First-principles data

MnZnH4 in Cmmm was studied in DFT (PBE), where its ΔH<sub>f</sub> equals 0.24 eV per atom.
Within MACE-MPA-0+D3(BJ) (machine-learned potential), LaYAl<sub>2</sub>O<sub>6</sub> in P4/mmm, tetragonal is found to have a V/N of 10.5 Å3/atom.